DFT results

## SrIn$_{3}$Ga$_{2}$ [Immm]
r²SCAN results
mean Bader basin volume V$_{Bader}$ of Sr: 19.7 Å³
mean Bader basin volume V$_{Bader}$ of In: 28.1 Å³
mean Bader basin volume V$_{Bader}$ of Ga: 24.1 Å³